DFT results

r2SCAN gives a substitutional Zr dopant in diamond-cubic germanium [Fd3̄m] a nearest-neighbor Zr-Ge distance (charge state 0) of 2.56 Å and a distance of the Zr atom from the lattice site, charge 0 of 1.16 Å.